r2SCAN ΔSCF on r2SCAN+rVV10 geometries predicts that a C atom (in C5H3F6O2; bonded to 3 F and C; one of 2 alike) of reacted hexafluoroacetylacetone (enol) (turned into C5H3F6O2 (with H from the slab, on Si)) on (100)-oriented Si0.5Ge0.5 in the 2×1 dimer reconstruction with one chemisorbed H at every dimer atom (adsorbate coverage of 0.82 per nm²) (remark: not checked against measurements; one random arrangement of the alloy; other products may be lower) has a core-level C 1s binding-energy shift relative to C bonded to 3 F and C in gaseous Hhfac, a mean over 2 such atoms of -1.92 eV, an initial-state part of the C 1s shift (relative to C bonded to 3 F and C in gaseous Hhfac, a mean over 2 such atoms) of -0.89 eV and a final-state (screening) part of the C 1s shift (relative to C bonded to 3 F and C in gaseous Hhfac, a mean over 2 such atoms) of -1.03 eV.

HSE06+D3(BJ) gives an interstitial H atom close to the interface of amorphous HfO2 with single-layer MoS2 (site in a-HfO2 at 0.5 Å from interface no. 2, bound to 1 O in the +1 state and to 1 Hf in the -1 state) (remark: one site in one model; shallow levels aren't counted) a stable charge state across the band gap of monolayer MoS2 of 1 e.

rev-vdW-DF2//r2SCAN+rVV10 predicts that the reaction Ga* + 3 F* + 3 Hacac(g) → Ga vacancy + Ga(acac)3(g) + 3 HF(g) at a top Ga atom (originally bonded to 6 F) on GaF3(01-12) at its sixfold site (2.01 nm² cell) (remark: r2SCAN+rVV10 missed its lab check on which materials etch) has an overall reaction energy per removed atom of 2.72 eV.

r2SCAN+rVV10 gives polar orthorhombic (Pca21) HfO2 with Ba on 6.25% of the cation sites and Mo on 6.25% of the cation sites (stress-free, Hf28Ba2Mo2O64 SQS supercell, one configuration) a mean bond length around Mo of 1.935 Å.

rev-vdW-DF2 on r2SCAN+rVV10 geometries predicts that the reaction C=C + HBr → C(Br)-CH of one molecule with one C=C bond in hydrogenated amorphous carbon (a-C:H) with 36% H (modelled as C96H54) (at one 1.34 Å bond picked as typical, with the attacked C bonded to 1 H and 2 C, and the double bond's other C to 3 C at angles of 113° and 127° to the bond) (remark: the same calculation in r2SCAN+rVV10 missed its lab check on reaction energies; the glass is a bond-switching model) has an energy of the product minus that of the free molecule plus the empty glass of 0.56 eV.

r2SCAN+rVV10//rev-vdW-DF2 gives the reaction (Cp)* → cyclo[CCHCHCHCH]* + H* on Si/Ti-terminated C54-TiSi2(131) (axes a < b < c) (remark: the same calculation in rev-vdW-DF2 missed its lab check) an E_a from the adsorbed reactant of 1.53 eV.

RPBE at r2SCAN's lattice gives the arsenic vacancy next to interstitial hydrogen in GaAs (charge 0, Cs symmetry, local vibrational mode: the 3rd highest of 3, a bend or wag of H across its bond to Ga) (remark: the cell may be too small) a harmonic frequency calculated in the 64-atom host supercell with one k-point of 463 cm⁻¹.

RPBE//rev-vdW-DF2 gives I loss from adsorbed AlI3 to give AlI2* and I* on the Al/Ni termination of NiAl(110) in the presence of preadsorbed Ni (22.4 atoms nm⁻²) (A = 0.94 nm²) (remark: no saddle was found on the path; a reactant or product has no intact minimum) an E_max(proposed path) − E(gas-phase reactant) of -2.32 eV.

DFT (r2SCAN) gives monoclinic ZrO2, space group P21/c, with Zn on 6.25% and Mo on 6.25% of cation sites (stress-free, Zr28Zn2Mo2O64 SQS supercell, one configuration) (remark: not checked against measurements) a short lattice constant of the pseudocubic cell of 5.134 Å, an intermediate pseudocubic lattice parameter of 5.200 Å and a longest edge of the pseudocubic cell of 5.321 Å.

r2SCAN+rVV10 predicts that an isolated GeO2(001) slab of 6 cation planes built from the α-PbO2-like Pbcn phase (4.3 × 5.3 × 4.8 Å cell setting, 2×1 lateral supercell, uptake of 2 HF per 46 Å² of each surface) (remark: not checked against measurements; sensitive to the arrangement of H; the k-mesh can miss a band edge) has an E_vac − E_VBM averaged over both surfaces of 8.35 eV, an electron affinity referenced to the mean vacuum level of the two surfaces of 5.80 eV and a calculated band gap (counting any surface states) of 2.5 eV.

rev-vdW-DF2 gives the transition state for diffusion of N into the Al-terminated γ-TiAl(110) surface (indices of the four-atom cell, the most weakly bound atom of an adsorbed layer of 4.4 N atoms/nm² (3 per cell), with the others left on the surface, between its most stable site on the surface and that up to 2.15 Å deep) a lower of the two N vibrational frequencies perpendicular to the path (host atoms fixed) of 380 cm⁻¹ and a frequency ν of the stiffer of the two N vibrations perpendicular to the diffusion path, host held fixed of 648 cm⁻¹.

r2SCAN on r2SCAN+rVV10 geometries gives a C atom (in C4H10AlO; bonded to 3 H and Al) of the adsorbed product of the step AlMe2(OiPr) → AlMe(OiPr)* + Me* on clean W(110) (adsorbate coverage of 0.88 per nm²) (remark: the product may have lower forms; a charge-transfer final state, so the main line may lie higher) a final-state Bader charge of C, including the core-hole charge of -1.36 e and a Bader electron gain ΔN of the adsorbate in response to core ionization (overestimates the transferred charge) of 0.80.